First-principles data

When Ca2Zn3Sn6 (Cmcm) is calculated with r2SCAN meta-GGA, the DOS at the Fermi level is 0.23 per eV per atom.

We ran r2SCAN meta-GGA on GaAuY (No. 44) and found that its hyperbolic window width is 0.00 eV and its average interband ε₂ between 800 and 2500 nm is 29.